Computed values

Within DFT-PBEsol, orthorhombic B$_{3}$PN$_{2}$ (Cmc2$_{1}$, #36) (remark: doubtful: it includes the strain energy of another functional's geometry) is found to have a formation enthalpy of -0.7 eV/atom.
A free-standing 2D crystal of hexagonal BN (P$\bar{6}$m2, #187) (1 ML) was studied in r2SCAN+rVV10, where its formation enthalpy equals -1.4 eV/atom.
A neutral P antisite on the In site (P$_{\mathrm{In}}$) in rhombohedral AlInPAs (R3m, #160) (28-atom simulation cell) was studied in DFT-PBE, where its average outward displacement of the defect's nearest neighbors equals -0.061 Å and its largest displacement magnitude among host-lattice atoms equals 0.201 Å.
As substituting for O (As$_{\mathrm{O}}$) (site 3 of 5) in monoclinic SiO$_{2}$ (C2, #5) (1 out of 16) was studied in DFT-PBEsol, where its unit-cell parameter a equals 7.587 Å, its b lattice parameter equals 12.12 Å, its lattice constant c equals 5.040 Å, its mean dopant–neighbour distance over the 2 closest atoms equals 2.339 Å and its change in average atomic volume equals 0.235 %.
Within PBE+D3(BJ), a neutral missing Te atom (V$_{\mathrm{Te}}$) in trigonal Sn$_{2}$S$_{2}$SeTe (P3m1, #156) (24-atom simulation cell) is found to have a DOS within ~0.4 eV of E$_{F}$ of 0.308 states/eV per atom.
A free-standing 2D crystal of monoclinic WTaS$_{4}$ (C2/m, #12) (1 ML) was studied in DFT-PBE (remark: doubtful: it includes the strain energy of another functional's geometry), where its formation enthalpy equals -1.0 eV/atom.
The (110) surface of L10 GaMn (film 3.8 angstroms in thickness) was studied in DFT-PBEsol, where its DOS within ~0.2 eV of E$_{F}$ equals 0.995 states/eV per atom, its spin polarization near the Fermi level equals -62.16 % and its max. atomic spin moment m$_{s}$ equals 3.631 μB.
trigonal Mn$_{2}$SSe (P3m1, #156) was studied in PET-OMat-S (machine-learned potential) (remark: not the ground state; without LO-TO splitting), where its top zone-centre optical mode equals 266 1/cm.
orthorhombic AlTi (Amm2, #38) was studied in DFT-PBE, where its Al–neighbour distance averaged over the 12 closest atoms equals 2.853 Å.
A sheet of HfSnS4 (C2/m) (1 layer) was studied in PBE+D3(BJ), where its electron affinity (EA) equals 6.2 eV.
Within HSE06@PBE, tetragonal Ge$_{2}$CO$_{2}$ (I$\bar{4}$m2, #119) is found to have a calculated direct band gap of 2.741 eV.
The (100) surface of Al2PAs (Pmn21) (5.9 Å film) was studied in WC, where its calculated band-gap energy equals 0.2 eV.
tetragonal FeMnV$_{2}$ (P4/mmm, #123) was studied in MACE-MPA-0 (machine-learned potential), where its formation enthalpy equals -0.2 eV/atom.
Within PET-OMat-S (machine-learned potential), orthorhombic RbCsB$_{2}$C$_{14}$ (Imm2, #44) is found to have a formation enthalpy of -0.2 eV/atom.
A free-standing 2D crystal of PtZr$_{3}$SeS$_{7}$ was studied in DFT-PBE, where its valence band maximum below the vacuum level equals 6.2 eV.
monoclinic AlInSb$_{2}$ (Cm, #8) was studied in PET-OMat-S (machine-learned potential), where its formation enthalpy equals 0.0 eV/atom.
Experimentally, bulk V3B2 (P4/mbm) has a band gap of 0 eV (metallic, no gap). The (100) surface of V3B2 (P4/mbm) (5.7 Å film) was studied in DFT (LDA), where its calculated band-gap energy equals 0.0 eV.
The (010) surface of orthorhombic Cd$_{3}$Se$_{2}$S (Cmc2$_{1}$, #36) (film 7.4 angstroms in thickness) was studied in HSE06@PBE, where its calculated direct band gap equals 2.231 eV.
Within PBE+D3(BJ), tetragonal RbCsBr$_{2}$ (P4/mmm, #123) is found to have an atomic volume of 37 A^3/atom.
Fe substituting for Mo (next to 6 Se) in Mo2SSe3 (P3m1) (1 in 8) was studied in DFT (LDA) (remark: doubtful), where its net spin magnetisation per cell equals 2 μB.
Within DFT (LDA), V substituting for Hf (site 1 of 2) in Hf3ZrO8 (Pmm2) (1 in 6) is found to have a max. atomic spin moment m$_{s}$ of 0.722 μB.
The (100) surface of tetragonal In$_{5}$P$_{3}$Sb$_{2}$ (I$\bar{4}$m2, #119) (film 6.5 angstroms in thickness) was studied in DFT (r2SCAN), where its electron affinity (EA) equals 4.6 eV.
Within hybrid DFT (HSE06), the (11$\bar{2}$0) surface of trigonal AlBN$_{2}$ (P3m1, #156) (film 5.7 angstroms in thickness) is found to have a calculated band-gap energy of 3.4 eV.
Within DFT (LDA), a free-standing 2D crystal of monoclinic Ta$_{2}$PdS$_{3}$Se$_{3}$ (Cm, #8) (1 ML) is found to have a work function Φ of 5.5 eV.